First-principles data

| crystal | symmetry | method | net magnetic moment μ [Bohr magnetons per atom] |
|---|---|---|---|
| Fe₄CoGa₂ | R3̄m | r²SCAN-L | 1.33 |